{"formula": "XA-type CoFe2Si", "xc": "r²SCAN", "formation energy [eV/atom]": -0.32}